Computed values

reactant complex (RC) of the oxidative addition NiCl2(g) + GeH4(g) → NiH(GeH3)Cl2(g), triplet multiplicity; ωB97X-D3(BJ); germanium–hydrogen distance for the bond that the reaction cleaves: 1.59 Å; bond order (Mayer) of the Ge–H bond broken on going from reactants to products: 0.67; d(Ni–Ge) for the bond formed by the reaction: 2.78 Å; Mayer bond order (MBO) of the Ni–Ge bond created during the reaction: 0.25; d(Ni–H) for the bond formed by the reaction: 1.78 Å; Mayer bond order (MBO) of the Ni–H bond created during the reaction: 0.30
the transition state of the gas-phase protolysis GeH2(OCH3)2 + CH3OH → GeH(OCH3)3 + H2, singlet path; ωB97X-D3(BJ); Ge-H distance (breaking bond): 1.93 Å; MBO of the breaking Ge–H bond: 0.46; H-O distance (breaking bond): 1.15 Å; MBO of the breaking H–O bond: 0.50; r(Ge–O) for the bond being formed: 1.97 Å; Mayer bond order between the bond-forming Ge and O atoms: 0.56
the transition state in the aqueous oxidation of the Ge-H bond of Ge(GeH3)(SiH3)2-H (a cluster model of SiGe) by peracetic acid, 3 further explicit waters, etchant at 1 mol/L, one-step oxidation; at this point: Ge-O forms, H-O forms, Ge-H breaks and O-O breaks; B3LYP-D4/C-PCM; Ge–H(leaving group) distance: 1.638 Å; imaginary-mode frequency ν_i (magnitude): 787 1/cm; bond-forming Ge–O distance: 2.997 Å; angle θ between the incipient bond and the bond to the leaving group (LG): 10 degrees
first transition state in the aqueous cleavage of the Ge-H bond of GeH2(GeH3)-H (a cluster model of germanium) by NH2O⁻, 3 further explicit waters, etchant at 1 mol/L, associative path; at this point: Ge-O forms and H transfer; B3LYP-D4/C-PCM; Ge–H(leaving group) distance: 1.553 Å; imaginary-mode frequency ν_i (magnitude): 58 1/cm; bond-forming Ge–O distance: 2.095 Å; angle θ between the incipient bond and the bond to the leaving group (LG): 82 degrees